First-principles data

the gas-phase ion-pair formation e⁻ + CF3CF=CH2 → CF3CFCH⁺ (rearranged) + H⁻ + e⁻, parent molecule: 2,3,3,3-tetrafluoropropene by r²SCAN-D4//ωB97X-D3(BJ) (remark: not checked against measurements) → thermochemical threshold at 0 K 11.76 eV
the gas-phase dissociative ionization e⁻ + MeSO3H → CH2SO2OH⁺ (as loosely held pieces) + H + 2 e⁻, parent molecule: methanesulfonic acid by PBE0-D3(BJ)//ωB97X-D3(BJ) (remark: not checked against measurements; DFT may falsely share the charge between the ion's pieces) → thermochemical threshold at 0 K 11.34 eV
the gas-phase dissociative electron attachment e⁻ + SeEtCl → SeEt + Cl⁻ by ωB97M-V//ωB97X-D3(BJ) (remark: not checked against measurements) → thermochemical threshold at 0 K -0.91 eV
the gas-phase dissociative ionization e⁻ + InH2Cl → InH2⁺ + Cl + 2 e⁻ by B2GP-PLYP-D3(BJ)//ωB97X-D3(BJ) (remark: not checked against measurements) → thermochemical threshold at 0 K 10.82 eV
gas-phase ion-pair formation e⁻ + CuCp2 → CuCp⁺ + Cp⁻ + e⁻ by ωB97M-V//ωB97X-D3(BJ) (remark: not checked against measurements) → thermochemical threshold at 0 K 7.61 eV
the gas-phase dissociative electron attachment e⁻ + Ir(acac) → Ir⁻ + acac, acac: acetylacetonato by r²SCAN-D4//ωB97X-D3(BJ) (remark: not checked against measurements) → thermochemical threshold at 0 K 1.84 eV
electron-induced dipolar dissociation of gaseous TiCl(OH)₃ into Cl⁻ and Ti(OH)₃⁺ by CCSD(T)//ωB97X-D3(BJ) (remark: not checked against measurements; some of this molecule's thresholds have a large triples correction) → thermochemical threshold at 0 K 8.09 eV
gas-phase DI channel e⁻ + SiFClBr → 2e⁻ + SiFCl⁺ + Br by B2GP-PLYP-D3(BJ)//ωB97X-D3(BJ) (remark: not checked against measurements) → thermochemical threshold at 0 K 12.06 eV
dissociative ionization of gaseous GeH₂Cl₂ into GeH₂Cl + Cl⁺ + 2 e⁻ by electron impact by r²SCAN-D4//ωB97X-D3(BJ) (remark: not checked against measurements) → thermochemical threshold at 0 K 17.05 eV
gas-phase dissociative ionization e⁻ + SiH3(iPr) → SiH3 + iPr⁺ + 2 e⁻ by PBE0-D3(BJ)//ωB97X-D3(BJ) (remark: not checked against measurements) → thermochemical threshold at 0 K 10.61 eV
dissociative electron capture by gaseous SbO₂F to give SbOF⁻ and atomic oxygen by ωB97M-V//ωB97X-D3(BJ) (remark: not checked against measurements; unsure, as CCSD(T) disagrees) → thermochemical threshold at 0 K 0.24 eV
dissociative ionization of gaseous MoSCl₂ into MoSCl + Cl⁺ + 2 e⁻ by electron impact by ωB97M-V//ωB97X-D3(BJ) (remark: not checked against measurements) → thermochemical threshold at 0 K 17.09 eV
dissociative attachment process e + SbO₂Cl → Cl⁻ + SbO₂ in the gas phase by PBE0-D3(BJ)//ωB97X-D3(BJ) (remark: not checked against measurements) → thermochemical threshold at 0 K -1.03 eV
gas-phase dipolar dissociation SiH₃(NiPr₂) + e⁻ → SiH₃⁻ + NiPr₂⁺ (rearranged) + e⁻ by B2GP-PLYP-D3(BJ)//ωB97X-D3(BJ) (remark: not checked against measurements) → thermochemical threshold at 0 K 7.54 eV
gas-phase DI channel e⁻ + GeHI → 2e⁻ + GeH⁺ + I by PBE0-D3(BJ)//ωB97X-D3(BJ) (remark: not checked against measurements) → thermochemical threshold at 0 K 10.72 eV
reaction (COF)₂(g) + e⁻ → FCO⁺(g) + FCO(g) + 2e⁻, parent molecule: oxalyl fluoride by B2GP-PLYP-D3(BJ)//ωB97X-D3(BJ) (remark: this method's mean absolute error is over its lab check's limit) → thermochemical threshold at 0 K 12.88 eV